Calculated properties

[r²SCAN+rVV10] Ac₂MgN₄Si (130) in I4̄, tetragonal (remark: a learned potential puts a cut that couldn't be used 0.29 J/m² lower; the crystal distorts in a learned potential): EA (semi-local DFT) = -0.32 eV, depth of the valence band maximum below the vacuum level in semilocal DFT = 2.06 eV
[r2SCAN] AlCuPd₂ in Fm3̄m, cubic: average volume per atom = 13.6 Å^3/atom
[r²SCAN+rVV10] Cs3Sc4Se8 in R-3m: compression modulus = 39 GPa
[r²SCAN+rVV10] CsTbBr4 in P-1: effective mass of electrons = 1.67 m₀
[r2SCAN] Ga₅Ho₃ (130) in Cmcm, orthorhombic: surface energy σ = 1.25 J/m^2
[HSE06] AlCaLiN₂ in P2₁/c, monoclinic: calculated band-gap energy = 4.02 eV
[r²SCAN+rVV10] Ba₂H₆Ru (331) in Fm3̄m, cubic: surface energy σ = 0.70 J/m^2
[r2SCAN] Hg₆N₈Zr₁₃ (0001) in P3̄m1, trigonal: surface energy σ = 0.87 J/m^2